DFT results

[ωB97M-V/SMD//B3LYP-D4] intermediate in the aqueous oxidation of the Si-H bond of SiH(GeH3)2-H (a cluster model of SiGe) by ClO⁻, 3 further explicit waters, etchant at 1 mol/L, multistep oxidation; at this point: adduct: Si–H(leaving group) Wiberg bond index = 0.91, IAO charge on the central Si atom = 0.53 e, IAO atomic charge on the departing H atom = -0.16 e, WBI(Si–O, new bond) = 0.34